At the LDA level, Co6 Sb1 Si1 (space group P4/mmm) (uniaxial [001] strain of -2.25%) shows a density of states within about 0.2 eV of the Fermi level of 1.471 states/eV per atom, a spin polarisation near the Fermi level of -26.65 %, a largest spin moment on one atom of 0.592 μB, a magnetocrystalline anisotropy (positive for an easy axis) of 0.020 meV/atom, a magnetocrystalline anisotropy per volume (positive for an easy axis) of 0.285 MJ/m³ and an orbital moment of the most magnetic element of 0.013 μB.
At the r2SCAN level, ordered AgCdIn₀.₅Ga₀.₅ (space group Pm) ((001) biaxial strain, ε∥ = +3.6%, ε⊥ = 0) shows a density of states within about 0.2 eV of the Fermi level of 0.317 states/eV per atom, an energy relative to the unstrained cell of 18.16 meV/atom and a mean in-plane stress, positive in tension of 3.591 GPa.
At the BLYP level, VPt3Zn2 (space group P4/mmm) shows a density of states within about 0.2 eV of the Fermi level of 0.527 states/eV per atom.
At the HSEsol level, Al5 Rh1 Ta1 (space group P4/mmm) shows a density of states within about 0.2 eV of the Fermi level of 0.322 states/eV per atom.